Calculated properties

α-cristobalite SiO₂(101) with 4.9 Q³ silanols/nm², C atom (in C9H17N2O3Zr; bonded to H, 2 C and Zr; one of 5 alike) of the adsorbed product of the step O-Zr(C5H5)(NMe2)2* + O3 → O-Zr(C5H5)(NMe2)(NMeCH2-OOOH)* (earlier: ZrCp(NMe2)3 binds at O-H and loses NMe2 as HNMe2), θ = 0.61 nm⁻² | HSE06 ΔSCF on r²SCAN+rVV10 geometries (remark: not checked against measurements; the product may have lower forms) | core-level C 1s binding-energy shift (relative to C bonded to H, 2 C and Zr in gaseous ZrCp(NMe2)3): 0.65 eV
a-Al₂O₃ with F coverage of 7.2 nm⁻², C atom (bonded to 3 H and C; one of 2 alike) of intact adsorbed iPrOH, θ = 0.90 nm⁻² | PBEsol ΔSCF on r²SCAN+rVV10 geometries (remark: not checked against measurements; one small patch, and a learned potential made the glass; the surface is metastable, as it has a lower form) | core-level C 1s binding-energy shift (relative to C bonded to 3 H and C in gaseous iPrOH): 0.70 eV
Mo(110) (clean surface), C atom (bonded to F and 2 C, and to Mo of the surface) of intact adsorbed hexafluorobutadiene, θ = 0.89 nm⁻² | RPBE ΔSCF on r²SCAN+rVV10 geometries (remark: not checked against measurements; at best metastable, as a reacted form is lower) | core-level C 1s binding-energy shift (relative to C bonded to 2 C and F in gaseous C4F6, after adding the adsorbate-free surface's work function): -3.47 eV
bare Si(100) in the p(2×2) buckled-dimer reconstruction, C atom (bonded to H and 2 C, and to Si of the surface; one of 2 alike) of intact adsorbed thiophene, θ = 0.85 nm⁻² | r²SCAN ΔSCF on r²SCAN+rVV10 geometries (remark: not checked against measurements) | core-level C 1s binding-energy shift (relative to C bonded to H and 2 C in gaseous thiophene): -1.24 eV | initial-state part of the C 1s shift (relative to C bonded to H and 2 C in gaseous thiophene): 1.28 eV | final-state (screening) part of the C 1s shift (relative to C bonded to H and 2 C in gaseous thiophene): -2.52 eV
Ir(111) (clean surface), C atom (in C6H14NSi; bonded to H, N and 2 C; one of 2 alike) of reacted SiH3(NiPr2) (split into C6H14NSi (on Ir) and 3 × H (on Ir)), θ = 0.98 nm⁻² | r²SCAN ΔSCF on r²SCAN+rVV10 geometries (remark: not checked against measurements; other products may be lower; the hole is probably overscreened in this small cell; a charge-transfer final state, so the main line may lie higher) | core-level C 1s binding-energy shift (relative to C bonded to H, N and 2 C in gaseous SiH3(NiPr2), after adding the adsorbate-free surface's work function): 0.08 eV | final-state (screening) part of the C 1s shift (relative to C bonded to H, N and 2 C in gaseous SiH3(NiPr2), after adding the adsorbate-free surface's work function): -1.38 eV
hydroxyl-covered monoclinic HfO₂(1̄11) with OH densities of 2.3 nm⁻² (terminal) and 2.3 nm⁻² (bridging), C atom (bonded to H and 2 C) of intact adsorbed hexafluoroacetylacetone (enol), θ = 0.76 nm⁻² | r²SCAN ΔSCF on r²SCAN+rVV10 geometries (remark: not checked against measurements; at best metastable, as a reacted form is lower; a bond of the surface opens) | C 1s core-level shift relative to C bonded to H and 2 C in gas-phase Hhfac: -2.14 eV | initial-state part of the C 1s shift (relative to C bonded to H and 2 C in gaseous Hhfac): -0.66 eV | final-state (screening) part of the C 1s shift (relative to C bonded to H and 2 C in gaseous Hhfac): -1.48 eV
bare Ru(0001), C atom (bonded to 2 H and 2 C; one of 2 alike) of intact adsorbed Ru(EtCp)2, coverage 0.99 per nm² | PBEsol ΔSCF on r²SCAN+rVV10 geometries (remark: not checked against measurements; at best metastable, as a reacted form is lower) | core-level C 1s binding-energy shift (relative to C bonded to 2 H and 2 C in gaseous Ru(EtCp)2, after adding the adsorbate-free surface's work function): -0.30 eV